Computed values

1. HgGeS (P3m1, #156), (11-20) slab, 8.9 Å thick film: r2SCAN+SOC (remark: doubtful: it includes the strain energy of another functional's geometry) E_surf 0.19 J/m²
2. HfNb2CN2 (I4mm, #107), (110) slab, 6.7 Å thick film: DFT-r2SCAN E_surf 1.61 J/m²
3. LaNiAu2 (Cmcm), (010) surface, 14.6 Å film: PET-OMat-S (machine-learned potential) E_surf 0.88 J/m²
4. Sr2Sn (Pnma, #62), (001) slab, 20.0 Å thick film: DFT-r2SCAN E_surf 0.57 J/m²
5. CuFeSb (P4/nmm, #129), (100) slab, 7.7 Å thick film: DFT-PBEsol E_surf 1.32 J/m²
6. RuCuZn2 (R-3m, #166), (10-10) slab, 7.7 Å thick film: DFT-PBEsol E_surf 1.74 J/m²
7. Rb3O4F (I4/mmm), (100) surface, 10.1 Å film: SevenNet-l3i5 (machine-learned potential) E_surf 0.28 J/m²
8. Mg4ZnSn3 (P4/mmm, #123), (110) slab, 6.8 Å thick film: r2SCAN+D3(BJ)-ATM E_surf 0.67 J/m²
9. Hg3ZrSe2Br6 (P2_1/c, #14), (001) slab, 20.3 Å thick film: r2SCAN+D3(BJ)-ATM (remark: doubtful: it includes the strain energy of another functional's geometry) E_surf 0.31 J/m²
10. CaPd2Sn (P6_3/mmc, #194), (10-10) slab, 11.8 Å thick film: DFT-PBEsol E_surf 1.28 J/m²
11. YbCeSe3 (Cmcm, #63), (100) slab, 6.0 Å thick film: PET-OMat-S (machine-learned potential) E_surf 0.81 J/m²
12. Mn3Au4 (I4/mmm, #139), (110) slab, 7.0 Å thick film: PET-OMat-S (machine-learned potential) (remark: not the ground state) E_surf 0.87 J/m²
13. CdZn4Te5 (Cm, #8), (010) slab, 8.7 Å thick film: SevenNet-l3i5 (machine-learned potential) E_surf 0.20 J/m²
14. K2CdSnS4 (C2, #5), (100) slab, 17.7 Å thick film: DFT-r2SCAN E_surf 0.28 J/m²
15. LaScTiIr2 (I-4m2, #119), (100) slab, 4.3 Å thick film: DFT-HSE06 (remark: doubtful: it includes the strain energy of another functional's geometry) E_surf 1.33 J/m²
16. YNi2Ge (P63/mmc), (10-10) surface, 3.5 Å film: MACE-MPA-0 (machine-learned potential) E_surf 1.74 J/m²